Crystal & System & Functional & d$_{min}$(Si–Co), adsorbate Si to surface Co [Å] & Nearest-neighbor distance from adsorbate Si to surface Si [Å] & d$_{min}$(H–Si), adsorbate H to surface Si [Å] & Internal C-H bond length of the adsorbate [Å] & Internal C-Si bond length of the adsorbate [Å] & max. Si-H bond length (adsorbate) [Å] \\
\hline
SiH2CH3 adsorbed on Si-terminated CoSi2(111) precovered with 1.8 PF3 per nm² & 1.12 nm² cell & rev-vdW-DF2 & 2.26 & 2.49 & 1.71 & 1.10 & 1.88 & 1.68 \\